{"compound": "Tl4BrCl3", "space_group": "Pm-3m", "method": "PBEsol", "mixing enthalpy with respect to Fm-3m TlBr and Fm-3m TlCl [meV per atom]": 6.310}